Simulation summary

formula; case; functional; remark; BE(Cu 2p3/2) relative to the Fermi edge with single-line experimental calibration [eV]; Cu 2p3/2 binding energy shift relative to the substrate peak [eV]; Cu 2p3/2 initial-state shift vs. the substrate line [eV]; final-state contribution to the Cu 2p3/2 core-level shift relative to the substrate peak [eV]
adsorbate-free Cu(100); "surface Cu atom (bonded to 8 Cu, and to O of the adsorbate; level with the adsorbate-free surface's top heavy atom; one of 4 alike) beside the adsorbed product of the step H2O → OH* + H* (H2O dissociates at a bond to H), adsorbate coverage of 0.99 per nm²"; r²SCAN ΔSCF on r²SCAN+rVV10 geometries; the product may have lower forms; 932.39; -0.42; -0.68; 0.26